B2 InPd, structure optimized with r2SCAN / PBEsol + Boltzmann transport with a constant mean free path (remark: not checked against measurements) / three-axis-averaged transverse orbital Δρ/ρ(0) at Bℓ = 100 T nm (ℓ the mean free path) 0.51 % / three-axis-averaged transverse orbital Δρ/ρ(0) at Bℓ = 1000 T nm (ℓ the mean free path) 17 % / longitudinal orbital MR ratio [ρ(B) − ρ(0)]/ρ(0) at Bℓ = 100 T nm, three-axis mean 0.14 % / longitudinal orbital MR ratio [ρ(B) − ρ(0)]/ρ(0) at Bℓ = 1000 T nm, three-axis mean 5.9 %
clean Ru(0001), reaction SiMe3(NEt2) → C7H18NSi* + H* (by C-H scission; SiMe3(NEt2) = (diethylamino)trimethylsilane), supercell area 1.01 nm², p_gas = 10 Pa / transition-state theory on optB88-vdW//r²SCAN+rVV10 (remark: r2SCAN+rVV10 missed its lab check on sticking probabilities) / Arrhenius activation energy E_a with the adsorbed state as initial state, T = 250 °C 0.44 eV / log10 k_fwd (k_fwd in s⁻¹, adsorbed reactant) at 250 °C 7.7 / log10 k_r (reverse reaction, k_r in s⁻¹) at 250 °C 3.8 / log10 of the probability of reaction per gas-surface collision at 250 °C -1.3
gaseous MnI(CO)4, name: tetracarbonyliodomanganese / B2GP-PLYP-D3(BJ)//ωB97X-D3(BJ) (remark: not checked against measurements; a ground state's spin is unsure) / adiabatic IP 8.71 eV
vacant O site near the interface of orthorhombic-phase Hf0.5Zr0.5O2(100) on amorphous Al2O3, 0.7 Å into the amorphous Al2O3 from interface 1, total charge +1, reaction: H in the O vacancy → the vacancy + H on a nearby anion / HSE06 (remark: one path at one site in one model; not checked against measurements) / activation barrier in the forward direction 3.52 eV / barrier height for the reverse reaction 0.37 eV / energy of reaction (final minus initial state) 3.15 eV
Ruddlesden-Popper Ca4Zr3O10, stress-free, space group P21/c, the ideal Ruddlesden-Popper cell's axes a ≤ b / PBEsol (remark: the same calculation in r2SCAN+rVV10 missed its lab check; the Ruddlesden-Popper cell can't hold tilts that may lower it) / soft-mode frequency along the a axis 206 1/cm / soft-mode frequency along the b axis 206 1/cm / soft-mode frequency along the c axis 89 1/cm / soft-mode fraction of the ionic dielectric tensor component ε_ion,aa 0.12 / soft-mode fraction of the ionic dielectric tensor component ε_ion,bb 0.12 / soft-mode fraction of the ionic dielectric tensor component ε_ion,cc 0.13
dissociative (e,2e) reaction of gas-phase GaClI leading to neutral GaI and the Cl⁺ ion / r²SCAN-D4//ωB97X-D3(BJ) (remark: not checked against measurements) / thermochemical threshold E_th(0 K) 15.44 eV
OH-terminated α-cristobalite SiO2(101) bearing 4.9 single Si–OH groups per square nanometer, Cl atom (bonded to B; accepting an H bond from O; one of 2 alike) of intact adsorbed BCl3, adsorbed at a surface density of 0.61 × 10¹⁴ per cm² / HSE06 ΔSCF on r²SCAN+rVV10 geometries (remark: its lab check passed, but had no case like this) / Cl 2p3/2 binding energy (referenced to the vacuum level of the adsorbate-free surface, calibrated to one measured line) 205.02 eV
breakup of the gaseous Bi(NH2)⁺ ion into a singly charged bismuth cation and neutral NH2 / ωB97M-V//ωB97X-D3(BJ) (remark: not checked against measurements; an atom's spin-orbit lowering may be too small) / E_diss at 0 K 1.96 eV
gas-phase dissociative electron attachment e⁻ + ZrF(NMe2) → Zr(NMe2) + F⁻ / B2GP-PLYP-D3(BJ)//ωB97X-D3(BJ) (remark: not checked against measurements; a ground state's spin is unsure) / thermochemical threshold E_th(0 K) 3.32 eV
amorphous InGaZnO4, Zn atom (bonded to 4 O; 2.51 Å from the defect) at interstitial H (charge -1; as a hydroxyl; nearest metals Zn at 2.4 Å, Zn at 2.5 Å, In at 2.6 Å, Zn at 3.0 Å and Ga at 3.4 Å) / r²SCAN (remark: such values missed their lab check; a learned potential made the glass; metals trap two of the electrons, and in HSE06 such forms are almost never as stable as charge +1) / QCC C_Q for Zn-67 31.8 MHz / quadrupole asymmetry parameter η 0.36
the gas-phase dissociative ionization e⁻ + Te(NH2)(NEtMe) → Te(NH2) + NEtMe⁺ (rearranged) + 2 e⁻ / ωB97M-V//ωB97X-D3(BJ) (remark: not checked against measurements) / thermochemical threshold E_th(0 K) 6.98 eV
P42/nmc tetragonal Hf0.5Zr0.5O2, Al on 6.25% of cation sites, compensating O vacancies on 1.56% of O sites, epitaxially strained to the (111) plane of the polar phase at +3% biaxial strain, in its own lowest-energy orientation, single Hf15Zr15Al2O63 SQS / PBEsol (remark: the same calculation in r2SCAN+rVV10 missed its lab check; the tetragonal cell is distorted, and is tetragonal only on average) / direction-averaged clamped-strain static permittivity 37.8 / static ε_zz at fixed strain, z along the film normal and the fourfold axis at about 55° to z 29.2 / lowest eigenvalue of the clamped static dielectric tensor 19.6 / middle eigenvalue of the static dielectric tensor at fixed strain 34.7 / highest principal static k value at fixed strain 59.2
non-crystalline SiC hydrogenated to 42 at.% H (cell formula Si40C44H60), reaction Si-Si + HF → Si-F + H-Si of one molecule with one Si-Si bond, one 2.47 Å bond screened for low saddle-point energy, nearest neighbours 3 C plus 1 Si for the attacked Si and 3 C plus 1 Si for the leaving Si, whose remaining bonds lie 101°, 110° and 119° from this one / transition-state theory on r²SCAN+rVV10 (remark: not checked against measurements; the glass is a bond-switching model; other bonds change too; no tunnelling or back reaction) / log₁₀(k_0/s⁻¹) at 25 °C, with the zero-point term absorbed into the prefactor k_0 14.7 / decadic logarithm of the rate coefficient in s⁻¹ for a molecule in the site neighbouring the bond at 400 °C 8.6 / log10 per-bond rate (s⁻¹, equilibrated with 1 bar of gas, 400 °C) -0.2 / log₁₀(k_0/s⁻¹) at 400 °C, with the zero-point term absorbed into the prefactor k_0 13.7 / decadic logarithm of the rate coefficient in s⁻¹ for a molecule in the site neighbouring the bond at 900 °C 10.5 / log10 per-bond rate (s⁻¹, equilibrated with 1 bar of gas, 900 °C) 2.5
(001) face of bare monoclinic HfO2, ordered monolayer of the amine C10H6F17N (R-NH2 → RNH2*, R = 1H,1H,2H,2H-perfluorodecyl), 3.79 × 10¹⁴ molecules/cm², 1 per cell / rev-vdW-DF2 (remark: this kind of calculation missed its lab check; such tilts were far too large) / chain tilt angle from the surface normal 5 deg
clean, dimerized Si0.5Ge0.5(100) with p(2x2) dimer buckling, C atom (in C2H5; bonded to 3 H and C) of reacted AlEt3 (split into C4H10Al (on Ge) and C2H5 (on Si)), adsorbed at a surface density of 0.82 × 10¹⁴ per cm² / PBEsol ΔSCF on r²SCAN+rVV10 geometries (remark: its lab check passed, but had no case like this; one random arrangement of the alloy; other products may be lower) / C 1s binding energy (referenced to the vacuum level of the adsorbate-free surface, calibrated to one measured line) 289.31 eV
Cu (space group Fm-3m), C interstitial, supercell, N_sites = 108 / r²SCAN / C Bader charge -0.93 e / shortest carbon-copper distance 1.91 Å / coordination number of C 6 / V_rel 9.6 Å^3 / mean diagonal elastic dipole component (P_11 + P_22 + P_33)/3 9.8 eV